crystal & symmetry & system & functional & remark & ΔE$_f$ [eV atom⁻¹] \\
\hline
ZrTiAg8 & C2/m & - & HSE06 & - & 0.05 \\
Pd3NiSi2Ge2 & Pm & - & r2SCAN & - & -0.41 \\
Be$_2$Zn$_2$TeS$_3$ & Cm & - & PBEsol & - & -0.75 \\
V$_2$Pt$_3$ & I4/mmm & - & r2SCAN & - & -0.59 \\
Pd$_2$Ni$_3$GeSi$_3$ & Amm2 & - & PBEsol & - & -0.46 \\
AuCu4 & I4/mmm & - & r2SCAN & - & 0.00 \\
Pd$_2$ZnIn & Fm$\bar{3}$m & - & LDA & - & -0.53 \\
CaMg$_4$Pd$_2$ & P4$_2$/mnm & - & SCAN+rVV10 & doubtful: it includes the strain energy of another functional's geometry & -0.54 \\
Sn$_3$Ge$_2$Si$_7$ & Cm & - & MS-PBEl & doubtful: it includes the strain energy of another functional's geometry & 0.13 \\
Nb$_6$Mo$_5$Cu & Immm & - & HSE06 & doubtful: it includes the strain energy of another functional's geometry & -0.07 \\
Hf2CuZn6 & P-3m1 & - & HSE06 & doubtful: it includes the strain energy of another functional's geometry & -0.12 \\
CdZnS$_2$ & Pna2$_1$ & - & r2SCAN+SOC & doubtful: it includes the strain energy of another functional's geometry & -0.91 \\
K$_2$ZrCl$_4$Br$_2$ & I4/m & - & HSE06 & - & -2.00 \\
Ga$_3$AlSeTe$_5$ & Cm & - & r2SCAN+rVV10 & - & -0.46 \\
Ba$_4$CuAu$_3$As$_4$ & Imm2 & - & MACE-MPA-0 (machine-learned potential) & - & -0.89 \\
A15 Ta3Au & Pm-3n & - & HSE06 & doubtful: it includes the strain energy of another functional's geometry & -0.04 \\
Sr6Te4SSe & C2/m & - & PBEsol & - & -1.83 \\
TiCu$_8$ & I4/mmm & - & HSE06 & doubtful: it includes the strain energy of another functional's geometry & 0.07 \\
MgHf$_2$Ir$_3$ & P4/mmm & - & LDA & doubtful: it includes the strain energy of another functional's geometry & -0.76 \\
Mg$_3$BeCd$_2$Se$_6$ & P1 & - & SevenNet-l3i5 (machine-learned potential) & - & -0.95 \\
Ba$_3$TiFe$_2$O$_9$ & P$\bar{3}$m1 & - & PBEsol & - & -2.46 \\
Sc$_3$Ru$_2$IrAl$_3$ & P$\bar{6}$2m & - & LDA & doubtful: it includes the strain energy of another functional's geometry & -0.68 \\
Ba$_2$P & Fd$\bar{3}$m & - & LDA & doubtful: it includes the strain energy of another functional's geometry & -0.79 \\
Pd$_{12}$AlCd$_3$ & Im$\bar{3}$m & - & r2SCAN & - & -0.35 \\
Sn$_3$TeSe$_8$ & R$\bar{3}$m & - & r2SCAN+D3(BJ) & - & -0.32 \\
Sc$_2$InGa$_2$N$_5$ & C2/m & - & LDA & doubtful: it includes the strain energy of another functional's geometry & -1.00 \\
Ge$_2$O$_3$ & R$\bar{3}$ & nanosheet, 1L nanosheet & HSE06 & doubtful: it includes the strain energy of another functional's geometry & -1.51 \\
Hf$_4$GePN$_2$ & P$\bar{6}$m2 & - & r2SCAN & - & -1.37 \\
zircon lutetium orthovanadate & - & - & r2SCAN & - & -3.28 \\
Au$_4$In$_3$SbO$_8$ & R$\bar{3}$m & - & SevenNet-0 (machine-learned potential) & - & -0.93 \\
Ba$_4$MgZnBi$_4$ & I222 & - & PBEsol & - & -0.81 \\
Hf$_3$S$_4$Se$_2$ & P31m & nanosheet, 1L nanosheet & rVV10 & - & -1.47 \\